DFT (r2SCAN) gives an O atom (neighbours Zn at 1.88 Å (which has 4 O), Zn at 1.96 Å (4 O), Zn at 2.00 Å (3 O), Zn at 2.02 Å (4 O); 3.57 Å from the defect) at an O vacancy holding one H (charge -1; as H on metal; the missing O was bonded to 1 In, 1 Ga and 2 Zn; nearest metals Zn at 1.7 Å, Zn at 1.8 Å, Ga at 1.8 Å, In at 2.6 Å and Zn at 3.3 Å) in melt-quenched amorphous InGaZnO$_4$ (quench rate 270 K/ps) (remark: not checked against measurements; a learned potential made the glass; it may ionize in a larger cell; metals trap two of the electrons, and in HSE06 such forms are almost never as stable as charge +1; without the cell's charged background, about 0.2 eV higher per unit of positive charge; with the core hole its sign may differ) an initial-state O 1s binding-energy shift (relative to its element's mean in the defect-free film) of -0.13 eV and an initial-state O 1s binding-energy shift (relative to the same atom without the defect) of -0.58 eV.